Calculated properties

We ran r2SCAN on TaNbO5 (Pmc21) (-3% uniaxial strain along [100]) (remark: doubtful) and found that its electron band mass is 0.68 mₑ.

We ran AM05 on HfZrTi2N4 (R3m) (+3% (0001) biaxial strain) and found that its density of states N(E) averaged over approximately EF ± 0.2 eV is 0.365 states/eV per atom.